{"formula": "GaAlPSb", "sg": "P-4m2", "xc": "HSE06", "computed smallest direct gap [eV]": 1.033}
{"formula": "Zn2STe", "sg": "P3m1", "xc": "Stillinger-Weber (force field)", "lowest optical phonon at the zone centre (negative if imaginary) [cm⁻¹]": 49.32}
{"formula": "Pt3Ag2Cu", "sg": "P-3m1", "case": "+2% uniaxial strain along [11-20], other dimensions held", "xc": "PBEsol", "density of states within about 0.2 eV of the Fermi level [states/eV per atom]": 0.434, "energy relative to the unstrained cell [meV/atom]": 6.236, "uniaxial stress, positive in tension [GPa]": 6.387}
{"formula": "V2CN", "sg": "P3m1", "xc": "PET-MAD-S 1.6 (machine-learned potential)", "bulk modulus [GPa]": 264}
{"formula": "PtAlSi", "sg": "P4/nmm", "xc": "PBEsol", "formation energy [eV per atom]": -0.73}
{"formula": "LaEuPo2", "sg": "P4/mmm", "xc": "HSE12", "volume [Å³ per atom]": 37.0}
{"formula": "MgP2", "sg": "Pna21", "xc": "DSH", "computed smallest direct gap [eV]": 2.546}
{"formula": "KMgAs", "sg": "P4/nmm", "xc": "PBEsol", "mean lattice thermal conductivity at 300 K [W/(m K)]": 3.912, "lattice thermal conductivity across the c axis at 300 K [W/(m K)]": 5.052, "lattice thermal conductivity along the c axis at 300 K [W/(m K)]": 1.631, "mean lattice thermal conductivity at 300 K with a single isotope of each element [W/(m K)]": 3.984}